First-principles data

## solid Ga(C7H14NOS)3 (C7H14NOS has SMILES CC(C)N(C(=O)[S-])C(C)C), P-1 molecular solid, 2 f.u. in each primitive cell, hypothetical packing borrowed from the analogous indium compound
rev-vdW-DF2 results
remark: this method missed its lab check on differences between like compounds; probably too high, as the crystal has no thermal expansion or disorder
sublimation entropy at 298 K and 1 bar: 298 J/(mol K)

## solid Cr(C8H10O2)(CO)3 (C8H10O2 has SMILES COc1cccc(OC)c1), orthorhombic molecular crystal, Pnma (No. 62), Z = 8
rev-vdW-DF2 results
remark: this method missed its lab check on differences between like compounds; probably too high, as the crystal has no thermal expansion or disorder; the volume may be wrong, to judge by measurements
sublimation entropy at 298 K and 1 bar: 227 J/(mol K)

## solid C15H39N4SbSi3 (SMILES C[Si](C)(C)[N]1CCN2CC[N]([Si](C)(C)C)[Sb]1[N]([Si](C)(C)C)CC2), molecular solid crystallizing in R-3, primitive cell containing 2 formula units
rev-vdW-DF2 results
remark: this method missed its lab check on differences between like compounds; probably too high, as the crystal has no thermal expansion or disorder
sublimation entropy at 298 K and 1 bar: 255 J/(mol K)